Computed values

According to rev-vdW-DF2, W2V2S5Te3 in Pm, no. 6 has an electronic density of states near the Fermi level (within about 0.4 eV) of 0.576 states/eV per atom.
At the DFT-r2SCAN level, Ruddlesden–Popper Sr3V2O7 (P = 3 GPa) shows an electronic density of states near the Fermi level (within about 0.4 eV) of 0.329 states/eV per atom, a spin polarization P close to the Fermi level of 90.34 % and a maximum local spin moment of 1.002 Bohr magnetons.